magnesium boronitride in P6$_3$/mmc, No. 194, chromium atom occupying a magnesium lattice site (Cr$_{\mathrm{Mg}}$) (4-fold site), substitution level 1/18; r2SCAN+rVV10; total spin moment m$_s$ of the cell 4 μB; largest single-site spin moment (m$_{max}$) 3.041 μB